- Ga₃N₂As (I-4m2), -1.5% biaxial strain in the (100) plane: PET-OMAD-S (machine-learned potential) energy relative to the unstrained cell 3.317 meV/atom, mean in-plane stress, positive in tension -2.435 GPa
- SbSI (Pnma): HSE06 theoretical smallest direct gap 2.289 eV; vs experiment: smallest direct gap = 1.88 eV (paraelectric, along c, 298 K, E parallel to c, absorption edge)
- strontium iron vanadium oxide Sr₂FeVO₆ (P4/mmm): PET-OMat-S (machine-learned potential) (remark: without LO-TO splitting) top optical phonon 628 cm-1
- K2AgF4 (C2/m): GGA-PBE energy relative to the Cmmm structure -56.09 meV/atom
- zinc tungsten oxide ZnWO₄ (C2/c): HSE06@PBE theoretical band gap 4.92 eV
- pyrochlore AgSbO₃: PET-MAD-S 1.6+D3(BJ) (machine-learned potential) shear modulus (Hill average) 69.98 GPa, Young's modulus (Hill average) 180.4 GPa, elastic constant C11 222.7 GPa, elastic constant C12 102.7 GPa, elastic constant C44 77.54 GPa, Poisson's ratio (Hill average) 0.289
- cadmium zinc oxide CdZnO₂ (P3m1): GGA-PBEsol (remark: doubtful) shear modulus (Hill average) 23.91 GPa, Young's modulus (Hill average) 67.18 GPa, elastic constant C11 143.2 GPa, elastic constant C12 94.03 GPa, elastic constant C13 98.77 GPa, elastic constant C33 203.1 GPa
- zirconium niobium nitride ZrNbN₂ (Imma), +1% uniaxial strain along [100]: r²SCAN longest distance from Nb to its first shell of neighbours 2.255 Å, mean transverse strain -0.301 %
- barium aluminum zirconium oxide BaAl₂ZrO₆ (P4/mmm): GGA-PBEsol lowest optical phonon at the zone centre (negative if imaginary) -254.3 cm⁻¹
- Cr₂OSe (P-4m2), spins alternating (100) planes: LDA net moment 0.00 μB/atom
- SrCaTiSnO₆ (P4mm): revTPSS (remark: doubtful) hole mass (harmonic mean over directions) 1.216 m_e
- gamma-In2Se3 (P61): GGA-PBEsol lattice constant a 7.149 Å, lattice constant c 19.43 Å, density 5.406 g/cm³, mean distance to the nearest neighbour 2.587 Å; vs experiment: a = 7.11, c = 19.3 Å (hexagonal); In2Se3 (hexagonal): density = 5.8 g/cm³ (298 K)